Calculations on CaEuSi4 [I-4m2, #119] with r2SCAN meta-GGA yield a magnetization M of 0.0 μ_B/atom. Calculations on AsKMg4P2 [R-3m, #166] with r²SCAN+rVV10 yield a magnetization M of 0.0 μ_B/atom. With r²SCAN+U, we obtain for F6K2MnPd [P4/mmm, #123] a magnetization M of 0.7 μ_B/atom. With r²SCAN+D4, we obtain for C2Cl10O2Pt5 [P1, #1] a magnetization M of 0.0 μ_B/atom.